Simulation summary

crystal & symmetry & functional & remark & result \\
\hline
RbPaTe$_{3}$ & P6$_{3}$/mmc & r2SCAN+rVV10 & elastically unstable & elastic constant (C11) 30.5 GPa; elastic constant (C12) 12.6 GPa; elastic constant (C13) 6.4 GPa; elastic constant (C33) 43.9 GPa; elastic constant (C44) -3.4 GPa \\
BaRu2O6 & Pbam & r²SCAN & - & elastic constant (C11) 239 GPa; elastic constant (C12) 119 GPa; elastic constant (C13) 106 GPa; elastic constant (C22) 169 GPa; elastic constant (C23) 55.1 GPa; elastic constant (C33) 419 GPa \\
C14H26CoO6 & P-1 & r2SCAN+rVV10 & - & elastic constant (C11) 29.8 GPa; elastic constant (C12) 9.5 GPa; elastic constant (C13) 8.6 GPa; elastic constant (C22) 17.7 GPa; elastic constant (C23) 9.9 GPa; elastic constant (C33) 16.8 GPa \\
Sc$_{5}$Ti$_{3}$N$_{8}$ & R-3m & r²SCAN & - & elastic constant (C11) 491 GPa; elastic constant (C12) 118 GPa; elastic constant (C13) 118 GPa; elastic constant (C33) 499 GPa; elastic constant (C44) 187 GPa; elastic constant (C14) 1.6 GPa \\
W$_{3}$Mo & P2/m & r²SCAN & - & elastic constant (C46) 15.8 GPa \\
HfNi4P2 & P42/mnm & r²SCAN & - & elastic constant (C11) 303 GPa; elastic constant (C12) 154 GPa; elastic constant (C13) 176 GPa; elastic constant (C33) 332 GPa; elastic constant (C44) 102 GPa; elastic constant (C66) 88.5 GPa \\
Sc$_{2}$HfB$_{6}$ & P6/mmm & r²SCAN & - & elastic constant (C11) 551 GPa; elastic constant (C12) 50.0 GPa; elastic constant (C13) 82.0 GPa; elastic constant (C33) 421 GPa; elastic constant (C44) 219 GPa \\
Y$_{10}$RhAl$_{3}$ & P6$_{3}$/mmc & r²SCAN & - & elastic constant (C11) 76.4 GPa; elastic constant (C12) 39.4 GPa; elastic constant (C13) 41.1 GPa; elastic constant (C33) 99.4 GPa; elastic constant (C44) 29.6 GPa \\
GaH2(BH4) & C2/c & r2SCAN+rVV10 & - & elastic constant (C46) 0.5 GPa \\
C$_{6}$H$_{12}$MgO$_{14}$P$_{2}$ & P-1 & r2SCAN+rVV10 & - & elastic constant (C11) 48.9 GPa; elastic constant (C12) 19.5 GPa; elastic constant (C13) 23.3 GPa; elastic constant (C22) 81.6 GPa; elastic constant (C23) 17.0 GPa; elastic constant (C33) 39.3 GPa \\
ScMgRh$_{2}$ & P4/mmm & r²SCAN & - & elastic constant (C11) 224 GPa; elastic constant (C12) 97.4 GPa; elastic constant (C13) 98.1 GPa; elastic constant (C33) 225 GPa; elastic constant (C44) 65.8 GPa; elastic constant (C66) 72.1 GPa \\
double perovskite Sr$_{2}$DyNbO$_{6}$ & - & r²SCAN & - & elastic constant (C11) 242 GPa; elastic constant (C12) 117 GPa; elastic constant (C13) 92.6 GPa; elastic constant (C22) 247 GPa; elastic constant (C23) 83.8 GPa; elastic constant (C33) 270 GPa \\
HfFeSi$_{2}$ & Immm & r²SCAN & - & elastic constant (C44) 126 GPa; elastic constant (C55) 102 GPa; elastic constant (C66) 107 GPa \\
Li$_{3}$NbO$_{4}$ & P2/c & r²SCAN & - & elastic constant (C44) 55.0 GPa; elastic constant (C55) 55.0 GPa; elastic constant (C66) 63.6 GPa; elastic constant (C15) 27.3 GPa; elastic constant (C25) -31.5 GPa; elastic constant (C35) -15.4 GPa \\
Y$_{2}$InSn & Amm2 & r²SCAN & - & elastic constant (C11) 120 GPa; elastic constant (C12) 52.6 GPa; elastic constant (C13) 28.3 GPa; elastic constant (C22) 106 GPa; elastic constant (C23) 33.0 GPa; elastic constant (C33) 146 GPa \\
C$_{4}$H$_{6}$O$_{6}$ & P-1 & r2SCAN+rVV10 & - & elastic constant (C24) 7.9 GPa; elastic constant (C25) -7.3 GPa; elastic constant (C26) -17.3 GPa; elastic constant (C34) 8.1 GPa; elastic constant (C35) -17.5 GPa; elastic constant (C36) -13.2 GPa \\